At the DFT (r2SCAN) level, monoclinic CaSc4Se5 (space group C2/m) shows a shortest Sc–Se bond length of 2.64 Å and a shortest Ca–Se bond length of 2.84 Å.

According to DFT (r2SCAN), Ag3IrCl6F2 (space group C2/m) has a shortest Ag–F bond length of 2.21 Å and a shortest Ir–Cl bond length of 2.31 Å.